DFT results

According to ωB97M-V//r²SCAN+rVV10, the reaction O-[C3H9Si]* + HfCp(OMe)3 → O-Hf(C5H5)(OMe)2* + [C3H9Si]OMe (HfCp(OMe)3 = (cyclopentadienyl)trimethoxohafnium) at a full inhibitor layer of (dimethylamino)trimethylsilane (bound by SiMe3(NMe2) + H* → SiC3H9* + C2H7N; 2.5 per nm²), less one molecule per cell, on amorphous HfO₂ with 6.7×10¹⁴ OH/cm² (1.19 nm² cell) (remark: not checked against measurements; from a constrained structure, not a true saddle; one patch of a glass that a learned potential made) has a transition-state level, with the zero of energy at the separated reactants of -0.59 eV and an activation barrier from the adsorbed state of 1.18 eV.